At the LDA level, the indium gallium telluride In3Ga2Te5 [C2/m] (remark: doubtful: it includes the strain energy of another functional's geometry) shows a heat of formation of -0.24 eV per atom.

At the LDA level, Al4CdAs4Se [R3m] (remark: doubtful: it includes the strain energy of another functional's geometry) shows a heat of formation of -0.47 eV per atom.

At the r2SCAN level, the yttrium zinc nitride Y3ZnN [Cmcm] shows a heat of formation of -0.91 eV per atom.

According to PET-OMAD-S (machine-learned potential), Zn5MgSe4Te2 [P31m] has a heat of formation of -0.66 eV per atom.

According to PBEsol, Al2GaIn5N4P4 [Pm] has a heat of formation of -0.22 eV per atom.

According to HSE06, Sc6As2S [C2/m] has a heat of formation of -1.22 eV per atom.

At the r2SCAN+rVV10 level, intermetallic NbVCrCo [I4/mmm] (remark: doubtful) shows a heat of formation of -0.01 eV per atom.

At the MACE-MPA-0 (machine-learned potential) level, intermetallic Ta2Ru [P4/mmm] shows a heat of formation of -0.29 eV per atom.

According to LDA, Sn2Ge3SeTe4 [R3m] (remark: doubtful: it includes the strain energy of another functional's geometry) has a heat of formation of -0.18 eV per atom.

At the HSE06+D3(BJ) level, the palladium copper bromide PdCuBr6 [C2/m] (remark: doubtful: it includes the strain energy of another functional's geometry) shows a heat of formation of -0.46 eV per atom.

At the MS-B86bl level, the niobium platinum germanide NbPtGe [Pnma] shows a heat of formation of -0.64 eV per atom.

At the MACE-MPA-0 (machine-learned potential) level, intermetallic ThNiAl [P-62m] shows a heat of formation of -0.61 eV per atom.

According to r2SCAN, Al3GaP2As2 [P3m1] has a heat of formation of -0.63 eV per atom.

At the HSE06 level, the hafnium aluminum arsenide Hf6AlAs2 [P-62m] (remark: doubtful: it includes the strain energy of another functional's geometry) shows a heat of formation of -0.72 eV per atom.

At the r2SCAN level, the tungsten aluminum selenide WAlSe4 [C2/m] shows a heat of formation of -0.53 eV per atom.

At the HSE06+D3(BJ) level, AtBr2Cl [Cmc21] shows a heat of formation of -0.46 eV per atom.

According to r2SCAN, Cd5S3SeTe [Imm2] has a heat of formation of -0.74 eV per atom.

At the SCAN level, strontium pyrotantalate [C2/m] (remark: doubtful: it includes the strain energy of another functional's geometry) shows a heat of formation of -3.26 eV per atom.

According to r2SCAN, intermetallic VNi5 [C2/m] has a heat of formation of -0.13 eV per atom.

According to r2SCAN, roterbärite (BiPdCuSe3) has a heat of formation of -0.37 eV per atom.

According to LDA, Zr6CN2 [P-31m] (remark: doubtful: it includes the strain energy of another functional's geometry) has a heat of formation of -1.22 eV per atom.

According to PET-OMat-S (machine-learned potential), intermetallic Ti2NbSn [Cmcm] has a heat of formation of -0.34 eV per atom.

According to r2SCAN, Cd5SeTe4 [Imm2] has a heat of formation of -0.60 eV per atom.

At the HSE06 level, the sodium thorium fluoride Na2ThF6 [P-31m] shows a heat of formation of -3.67 eV per atom.

According to mBEEF, Zr2TeSe [Pmc2_1] has a heat of formation of -1.10 eV per atom.

According to LAK, Ni6MgAs2P2 [Amm2] (remark: doubtful: it includes the strain energy of another functional's geometry) has a heat of formation of -0.33 eV per atom.

At the r2SCAN+SOC level, CdZnCu2Pt4Sc8 [P2/m] shows a heat of formation of -0.85 eV per atom.

According to vdW-DF, the scandium indium aluminum nitride Sc3In2Al3N8 [R3m] (remark: doubtful: it includes the strain energy of another functional's geometry) has a heat of formation of -1.17 eV per atom.

At the HSE06 level, BiY3O4Se2 [Amm2] shows a heat of formation of -2.68 eV per atom.

At the LDA level, WMoO6 [Pm] (remark: doubtful: it includes the strain energy of another functional's geometry) shows a heat of formation of -2.35 eV per atom.

According to HSE06, La3As2S [Immm] (remark: doubtful: it includes the strain energy of another functional's geometry) has a heat of formation of -2.04 eV per atom.

According to PBEsol, SrO3 [Aea2] has a heat of formation of -1.51 eV per atom.